Simulation summary

r2SCAN+rVV10//rev-vdW-DF2 predicts that the reaction AlH(CH3)2* + RuF5* → AlH(CH3)2F* + RuF4* on Al/Ru-terminated RuAl(110) (remark: the same calculation in rev-vdW-DF2 missed its lab check; close to its periodic image, so may depend on the cell's size; only an estimate, as no saddle converged; the slab's lower magnetic state isn't used) has a reaction barrier referenced to the separately adsorbed reactants of 0.85 eV.
HSE06 gives O-vacancy defect near the interface between HfO$_2$ and GaAs(110) (0.0 Å into the GaAs from interface 1, the upper (110) face of GaAs against HfO2, total charge +1, reaction: H in the O vacancy → the vacancy + H on a nearby anion) (remark: one path at one site in one model; not checked against measurements) an activation barrier in the forward direction of 1.53 eV, an E$_a$,rev of 0.68 eV and a ΔE$_{rxn}$ of 0.85 eV.
r2SCAN+rVV10 gives a surface Hf atom (bonded to 4 O, and to C of the adsorbate; 0.8 Å below the adsorbate-free surface's top heavy atom) beside intact adsorbed C2H4 on pristine (001) facet of m-HfO$_2$ (surface coverage 0.95 nm⁻²) (remark: the surface is metastable, as it has a lower form; a bond of the surface opens) a min. Hf-O bond distance of 1.92 Å, a length of the longest hafnium–oxygen bond of 2.31 Å and a distance from surface Hf to the bonded C atom of the adsorbate of 2.28 Å.
RPBE on rescaled rev-vdW-DF2 geometries gives inward transport of phosphorus atoms at the (111)-oriented palladium surface (1.7 P atoms/nm², from the lowest-energy site within 2.15 Å below the surface to the lowest-energy site at a depth of 2.15–4.3 Å) (remark: not checked against measurements) an overall energy barrier without zero-point correction of 2.87 eV.
rev-vdW-DF2 gives the reaction Al(C2H5)* + H* → Al* + C2H6* on Al-terminated D023-ZrAl3(110) (remark: this method missed its lab check) a reaction barrier referenced to the separately adsorbed reactants of 1.77 eV.
ωB97M-V//ωB97X-D3(BJ) gives the gas-phase dissociation VH(OEt)3⁺ (rearranged) → VH(OEt)2 + OEt⁺ (rearranged) (remark: not checked against measurements) a dissociation energy at 0 K of 3.39 eV.
r2SCAN gives Al replacing Si at the C-core Frank partial of vacancy type in silicon carbide in P6$_3$mc (4H polytype, b = 1/4[0001], line direction ⟨11-20⟩, fault plane (0001), lowest-energy core found, one defect every 12.3 Å along the line) (remark: not checked against measurements) a charge transition level ε(+1/0) at the dislocation core, relative to the bulk VBM of 0.75 eV and a charge transition level ε(0/-1) at the dislocation core, relative to the bulk VBM of 1.03 eV.
PBEsol ΔSCF on r2SCAN+rVV10 geometries predicts that an O atom (in O2; bonded to O, and to Si of the surface; accepting an H bond from N) of reacted O3 (split into H2NO (with NH2 from the slab, with no bond to the surface) and O2 (on Si)) on β-Si3N4(10-10) with 4.5 NH2 and 4.5 NH per nm² (coverage 0.76 per nm²) (remark: not checked against measurements; other products may be lower; less sure, as electrons probably drifted into a level that the hole pulls down) has a ΔBE(O 1s) vs. O bonded to O in O$_3$(g) of -4.79 eV.
r2SCAN+rVV10//rev-vdW-DF2 gives the reaction Si2H6* → SiH3SiH2* + H* on Co/Si-terminated CoSi(100) precovered with 0.6 iPr-dad per nm² (1.56 nm² cell, iPr-dad: 1,4-diisopropyl-1,4-diazabutadiene) (remark: not checked against measurements; it may split as it lands; the slab's lower magnetic state isn't used) a reaction energy for separately adsorbed reactants and products of -0.83 eV.
r2SCAN predicts that a Zn atom (bonded to 4 O; 3.30 Å from the defect) at interstitial H (charge -1; as H on metal; nearest metals Zn at 1.6 Å, Zn at 1.8 Å, Zn at 2.5 Å, In at 2.9 Å and Zn at 3.3 Å) in a-InZnO (In:Zn = 1:2) (remark: such values missed their lab check; a learned potential made the glass; usually not the lowest form at this charge) has a ⁶⁷Zn quadrupole coupling constant (C_Q) of -13.2 MHz and an EFG tensor asymmetry of 0.15.
r2SCAN ΔSCF on r2SCAN+rVV10 geometries predicts that an O atom (bonded to 2 Si of the surface; O-surface Si 1.63 to 1.71 Å) of reacted RuO4 (split into ORu (on Si) and 3 × O (on Si)) on (NH$_2$ + H)/Si(100)-(2×1) (one pair per dimer, all NH$_2$ on one side of the row) (surface coverage 0.85 nm⁻²) (remark: not checked against measurements; other products may be lower) has a ΔBE(O 1s) vs. O bonded to Ru in RuO$_4$(g) of -4.33 eV, an initial-state term of ΔE$_B$(O 1s) relative to O attached to Ru in RuO$_4$ gas of -3.10 eV and a final-state contribution to the O 1s core-level shift relative to O bonded to Ru in gas-phase RuO$_4$ of -1.23 eV.
HSE06 predicts that an N atom (bonded to 4 Ga at 1.96 to 2.00 Å; 2.9 Å from the defect's centre; 1.6 Å into the GaN from the interface at the Ga face (0001) of GaN) at an N vacancy (charge -1; 3.9 Å into the GaN from the interface at the Ga face (0001) of GaN) in a stack of GaN/SiO$_2$ heterostructure formed on the polar surfaces of GaN (remark: one small model of the interface) has a q$_{IAO}$(N) in the ground state of -0.86 e.